With HSE06, we obtain for Au on Cd's site in wurtzite CdS [P63mc] (with the pure elements as reservoirs) (remark: a lower state may be missing; not checked against measurements) a formation energy with Fermi level in mid gap of 2.65 eV, a most stable charge with Fermi level in mid gap of -1 e, a formation energy with Fermi level at valence band top (charge +2) of 2.42 eV, a formation energy with Fermi level at valence band top (charge 0) of 2.85 eV and a formation energy with Fermi level at valence band top (charge -1) of 3.76 eV.

Calculations on the (Ca_{Ga}–Al_{Ga}) defect complex in hexagonal GaN (charge +1, spin 1, about C1 symmetry, nucleus: Ga with 4 N at 1.92 to 1.96 Å, 4.05 Å from the atom with the most spin) with PBEsol on HSE06 geometries (remark: the isotropic part lacks core polarization) yield an isotropic ⁶⁹Ga hyperfine coupling a of -29.7 MHz and an axial ⁶⁹Ga hyperfine coupling b (A∥ = a + 2b) of 1.12 MHz.

Calculations on Zr-for-N substitution at one site in the top plane of the N-terminated epsilon-TaN(101̄1) surface (Zr relaxes off the site) with BEEF-vdW on rescaled rev-vdW-DF2 geometries (remark: the same calculation in rev-vdW-DF2 missed its lab check on pure metals; reference state: metastable, as a structure with a displaced host atom lies over 1 eV lower) yield a segregation energy (from the like site 4.8 Å deep, negative if this site is favored) of -7.89 eV.

With r2SCAN on r2SCAN+rVV10 geometries, we obtain for free-standing wz-ZnO(0001) (bulk space group P6_3mc, thickness of 7 cation layers) (2×2 cell, with 2 × (OH⁻ added on the positive face and H⁺ added on the negative face), doped with 2 N for O and 1 O vacancy per 36 Å² cell, dopants in the middle layers) (remark: not checked against measurements; unsure, as the film's gap is nearly or fully closed in r2SCAN+rVV10) a solution energy (taking up NH3 and giving off H2O) of 3.114 eV per N.

Calculations on the ligand transfer F* + Al(NMe2)3 → NMe2* + AlF(NMe2)2, which hands NMe2 to the added Al atom (originally bonded to 5 F) on α-AlF₃(011̄2) with an added AlF₃ monomer (1.92 nm² cell) with HSE06-D3(BJ)//r2SCAN+rVV10 (remark: not checked against measurements) yield an adsorption energy before reaction (negative if bound) of -2.76 eV and a reaction energy (from the separated reactants to the separated products, in the surface's lowest form found) of -0.78 eV.

Calculations on an O atom (neighbours Ga at 1.90 Å (which has 4 O), Ga at 1.90 Å (4 O), Zn at 2.00 Å (4 O), Zn at 2.15 Å (4 O)) in amorphous In-Ga-Zn-O (In:Ga:Zn = 2:3:1) (defect-free, quenched sample 8) with r2SCAN ΔSCF (remark: not checked against measurements; a learned potential made the glass) yield a core-level O 1s binding-energy shift (relative to its element's mean in the defect-free film) of 0.85 eV.

Calculations on an In atom (bonded to 5 O; to 6 O without the defect; 2.45 Å from the defect) at an O vacancy holding one H (charge +1; as H on metal; the missing O was bonded to 1 In, 1 Ga and 2 Zn; nearest metals Zn at 1.9 Å, Zn at 2.0 Å, Ga at 2.4 Å, In at 2.4 Å and Zn at 2.9 Å) in amorphous In-Ga-Zn-O (In:Ga:Zn = 1:3:6) with r²SCAN (remark: such values missed their lab check, which had only other elements; a learned potential made the glass; the sign means little, as η is near 1) yield a quadrupole coupling C_Q of ¹¹⁵In of 281 MHz and a field-gradient asymmetry η of 0.95.

With B3LYP-D4/C-PCM with no outer waters, we obtain for [Y(C₃H₃O₄)(H₂O)₇]²⁺ in aqueous solution (square antiprismatic, singlet, ligand bound by 1 carboxyl O, protonated at carboxyl O; ligand, in any protonation state: malonate) a O-H bond length of the most positive H of 0.978 Å, a zero-point energy of 622.0 kJ/mol and a coordination number of Y of 8.

Calculations on Ga on P's site in zinc-blende GaP [F-43m] (net spin 3 μB at charge +1 and 2 μB at charge 0) with DD-r2SCAN (remark: the spin is unsure; such values missed their lab check) yield a relaxation energy (charge +1, from the geometry of charge 0) of 0.27 eV, a Huang Rhys factor (charge +1, from the geometry of charge 0) of 13, an effective phonon energy (charge +1, along the +1/0 configuration coordinate) of 19 meV, a relaxation energy (charge 0, from the geometry of charge +1) of 0.31 eV, a Huang Rhys factor (charge 0, from the geometry of charge +1) of 13 and an effective phonon energy (charge 0, along the +1/0 configuration coordinate) of 23 meV.

Calculations on the gas-phase protolysis TaH3Cp2 + CH3SH → TaH3(CH3S)Cp + CpH with PBE0-D3(BJ)//ωB97X-D3(BJ) (remark: the same calculation in ωB97M-V missed its lab check on transition metals' reaction enthalpies) yield a reaction enthalpy at 298 K of 111.2 kJ/mol.

Calculations on H interstitial near the amorphous HfO₂/amorphous SiO₂ interface (1.8 Å into the amorphous HfO2 from interface 1, bonded to 1 O at charge +1, bonded to 2 Hf at charge -1) with TASK (remark: one site in one model; the H stays a proton, with its electrons on the stack's own atoms; not converged with the cell's size; its depth differs with its charge; the same calculation in HSE06 missed its lab check) yield an effective correlation energy U (charge 0) of -2.31 eV.

Calculations on the (Nᵢ–Nᵢ) defect complex in 2H-AlN (charge -1, spin 1/2, about C1 symmetry, nucleus: Al with 5 N at 1.93 to 2.04 Å, 2.04 Å from the atom with the most spin) with HSE06 yield a quadrupole coupling eQVzz/h of ²⁷Al of -1.99 MHz, a field-gradient asymmetry η of 0.83, a net spin on the atom (in its Voronoi cell) of 0.015 electrons, a net s spin on the atom (in its PAW sphere) of -0.001 electrons, a net p spin on the atom (in its PAW sphere) of 0.005 electrons and a net d spin on the atom (in its PAW sphere) of 0.007 electrons.

With HSE06, we obtain for interstitial O near the interfaces of ZrO₂ on an interfacial SiO₂ layer on Si(001) (0.9 Å into the amorphous SiO2 from interface 1, the upper (001) face of Si against SiO2, bonded to 2 Si at charge +1, bonded to 2 Si at charge -2) (remark: one site in one model; one charge is only metastable; its rebonding leaves an atom further out short of a bond; the defect moves or rebonds away from this site; not converged with the cell's size; its depth differs with its charge; this method missed its lab check; includes rebonding) a mass-weighted displacement ΔQ between the charge states (-1/-2) of 23.0 amu^½ Å.

Calculations on the reaction Ir(C2H4)2(Cp)* → Ir(C2H4)(Cp)* + C2H4* on Ir(211) precovered with 7.7 NH per nm² (1.82 nm² cell) with rev-vdW-DF2 (remark: the barrier may be too high, as the path starts above the reactants' lowest state; DFT didn't follow the whole path) yield a Ir-C distance in the transition state (breaking bond) of 2.15 Å, a magnitude of the transition state's imaginary frequency (rigid slab) of 149 cm-1, a net Bader charge on the adsorbate in the transition state of -0.31 e and a zero-point correction to the forward barrier of -0.02 eV.

With HSE06 on r2SCAN geometries, we obtain for an O atom (neighbours Ga at 1.83 Å (which has 3 O), In at 2.13 Å (5 O), In at 2.13 Å (6 O); 2.98 Å from the defect) at an O vacancy with one H 3.9 Å away (charge 0; as H on metal; the missing O was bonded to 1 In and 2 Ga; the metals nearest to the vacant site are Ga at 1.4 Å, In at 2.2 Å, In at 2.5 Å, In at 2.6 Å and In at 3.6 Å) in amorphous oxide of In and Ga in the atomic ratio 3:1 (remark: a learned potential made the glass; this form is never the stable one in HSE06) a net s spin on the atom (in its PAW sphere) of 0.005 electrons and a net p spin on the atom (in its PAW sphere) of 0.056 electrons.

Calculations on MoO₂Br₂* dissociation to MoOBr₂* + O* on the (112) face of Si-terminated tetragonal MoSi₂ carrying 6.5 CH₃ per nm² (1.24 nm² cell) with harmonic transition-state theory on RPBE//rev-vdW-DF2 (remark: the layer has a lower arrangement that the search missed; the saddle has no imaginary mode on a rigid slab; the surface itself rearranges; the layer rearranges into a higher form than its reference, and a lower one may exist; may include a further rebuilding of the surface; may be too fast, as any rise to the separated fragments isn't counted) yield a log10 of the reaction probability per collision from the gas (300 °C, if the layer doesn't block it) of -21.3.

Calculations on the homogeneous gas-phase protolytic reaction between SiH₂Cl₂ and H₂ producing SiH₃Cl and HCl with CCSD(T)//ωB97X-D3(BJ) yield a reaction enthalpy at 298 K of 80.0 kJ/mol.

With PBEsol, we obtain for a single F atom adsorbed on Rh(111) (remark: not checked against measurements) an adsorption energy from the free atom (negative if bound) of -3.938 eV.

Calculations on the gas-phase formation of ZrHCl₃ and GeH₃Cl from ZrCl₄ and GeH₄ via ligand exchange with r2SCAN-D4//ωB97X-D3(BJ) (remark: not checked against measurements; the saddle lies below the separated products) yield an activation enthalpy at 298 K (from separated reactants, singlet path) of 138.6 kJ/mol.

Calculations on Ge-doped cubic BN (F-43m) with 3.12% of the N sites substituted (2.7×10²¹ cm⁻³) (periodic array of neutral dopants, at the undoped r2SCAN lattice, site symmetry 3m, no spin-orbit coupling) with TASK on r2SCAN geometries (remark: not checked against measurements; another form is close in energy, and other methods may prefer it) yield a shift of the valence band edge on doping (aligned at the host's cores) of -0.409 eV, a spectral weight kept by the valence band edge of 72 %, a share of the valence band edge on Ge of 3.4 %, a spin splitting of the valence band edge (minority minus majority) of 0.062 eV, a shift of the conduction band edge on doping (aligned at the host's cores) of 0.024 eV and a spectral weight kept by the conduction band edge of 95 %.

With LAK on r2SCAN geometries, we obtain for an O atom (bonded to 3 In and 1 Zn; 3.21 Å from the defect) at interstitial H (charge -1; as a hydroxyl; nearest metals Zn at 2.6 Å, In at 2.9 Å, In at 2.9 Å, Ga at 3.0 Å and In at 3.1 Å) in amorphous In-Ga-Zn oxide (In:Ga:Zn = 3:1:1) (remark: such values missed their lab check; a learned potential made the glass; it may ionize in a larger cell; metals trap two of the electrons, and in HSE06 such forms are almost never as stable as charge +1) a quadrupole coupling C_Q of ¹⁷O of 1.42 MHz.

Calculations on Ni on Si's site in diamond cubic Si [Fd-3m] (charge -1, 1 unpaired electron, no free-carrier scattering, 1e20 defects/cm³, 300 K, relaxation-time approximation) with HSE06 (partly with r2SCAN force constants) + T-matrix and Boltzmann transport (remark: the same calculation in r2SCAN missed its lab check on dopants that give free carriers; leaves out scattering by the defect's spin or reorientation; rough, as its electronic state depends on the k-points) yield a phonon frequency (below which 50% of the heat is carried) of 4.6 THz and a phonon mean free path (below which 50% of the heat is carried) of 41 nm.

Calculations on the reaction MoO2Br2* + Si* → MoO2Br* + SiBr* on Si-terminated Mo3Si(110) precovered with 11.8 O per nm² (1.35 nm² cell) with r2SCAN+rVV10//rev-vdW-DF2 (remark: the same calculation in rev-vdW-DF2 missed its lab check on clean surfaces' barriers; the surface itself rearranges; the layer rearranges into a higher form than its reference, and a lower one may exist; the layer has a lower arrangement that the search missed; the barrier may be too low, as DFT didn't follow the whole path; DFT didn't follow the whole path) yield an activation barrier from the separately adsorbed reactants of 2.33 eV.

Calculations on the reaction Al(CH3)3* → Al(CH3)2* + CH3* on Al/Ni-terminated NiAl(110) precovered with 1.2 dmap per nm² (1.64 nm² cell, dmap: 1-dimethylamino-2-propoxide) with r2SCAN+rVV10//rev-vdW-DF2 (remark: the same calculation in rev-vdW-DF2 missed its lab check on clean surfaces' barriers; counts from the reactant's rearranged layer; the top may be too high, as its layer is in a higher form than the reactant's; the search may have missed a lower arrangement of the layer; it binds differently on the clean surface; the clean surface's cell may differ in width) yield an energy of the transition state less that on the clean surface, both relative to the gas of 0.11 eV.